DFT results

gaseous MoCl5(NMe3)⁺, in loosely held pieces, cation of: pentachloro(trimethylamine)molybdenum / ωB97M-V//ωB97X-D3(BJ) / multiplicity of the most stable spin state: 3
gaseous Ni(dmap)2, name: bis(1-dimethylamino-2-propoxo)nickel / ωB97M-V//ωB97X-D3(BJ) / multiplicity of the most stable spin state: 1
gaseous Fe(CO)3(N2)⁻, anion of: tricarbonyl(dinitrogen)iron / ωB97M-V//ωB97X-D3(BJ) / multiplicity of the most stable spin state: 2
gaseous Al(tBu)2⁻, anion of: bis(tert-butyl)aluminium / ωB97M-V//ωB97X-D3(BJ) / multiplicity of the most stable spin state: 1
gaseous CoCp(CO)(SMe2) / ωB97M-V//PBE0-D3(BJ) (remark: a ground state's spin is unsure) / multiplicity (2S + 1) of the ground state: 1
gaseous Cr(acac)3⁻, anion of: tris(acetylacetonato)chromium / ωB97M-V//ωB97X-D3(BJ) (remark: a ground state's spin is unsure) / multiplicity of the most stable spin state: 5
gaseous Rh(iPr-amd)(cod), cod: 1,5-cyclooctadiene, iPr-amd: N,N'-diisopropylacetamidinato / ωB97M-V//PBE0-D3(BJ) / multiplicity (2S + 1) of the ground state: 1
gaseous IrCp(CO)(PMe3) / ωB97M-V//PBE0-D3(BJ) / multiplicity (2S + 1) of the ground state: 1
gaseous RhCl(PF3)⁺, cation of: chloro(trifluorophosphine)rhodium / ωB97M-V//ωB97X-D3(BJ) / multiplicity of the most stable spin state: 2
gaseous NiCp⁻, anion of: (cyclopentadienyl)nickel / ωB97M-V//ωB97X-D3(BJ) (remark: a ground state's spin is unsure) / multiplicity of the most stable spin state: 3
gaseous BMe(NH2)⁻, anion of: amido(methyl)boron / ωB97M-V//ωB97X-D3(BJ) (remark: more diffuse functions might bind the anion more) / multiplicity of the most stable spin state: 1
gaseous CoCl(CO)3⁻, anion of: tricarbonylchlorocobalt / ωB97M-V//ωB97X-D3(BJ) / multiplicity of the most stable spin state: 2